Simulation summary

ordered CdS0.4Se0.4Te0.2 [I-4m2] by DFT (r2SCAN) => lattice parameter along the a axis 4.349 Å, lattice constant c 30.27 Å, ρ_calc 5.290 g/cm^3, average nearest-neighbor distance ⟨d_NN⟩ 2.629 Å
Nb3MoRu5Co3 [Pmm2] by revTPSS => electronic DOS in a window of about ±0.4 eV centered on the Fermi energy 1.034 states/eV per atom